{"compound": "(100) twin boundary in monoclinic HfO2 with Al substituted on a Hf site", "system": "defect charge -1, 1 atom per 1.10 nm² of GB plane", "method": "GGA-PBEsol", "remark": "not checked against measurements; no finite-size charge correction", "impurity segregation energy at the most favourable site with respect to a substitutional lattice site in bulk HfO2 (negative = exothermic) [eV]": -0.04}